Crystal; Symmetry; Case; Theory; Quadrupolar coupling constant CQ of ¹¹⁵In [MHz]; Quadrupole asymmetry parameter; N↑ − N↓ in the atom's Voronoi cell [electrons]; s-projected spin magnetization within the atom's PAW sphere [electrons]; Local p-channel spin population (PAW-sphere projection) [electrons]; d-projected spin magnetization within the atom's PAW sphere [electrons]
bixbyite In2O3; Ia-3; Ga on In's site next to Mo on In's site, charge +2, spin 1/2, on the In site with 6 O at a mean 2.19 Å and the In site with 6 O at a mean 2.19 Å, about C1 symmetry, nucleus: In with 6 O at 2.12 to 2.29 Å, 3.38 Å from the atom with the most spin; HSE06 hybrid DFT; 122; 0.77; 0.009; 0.007; 0.004; 0.001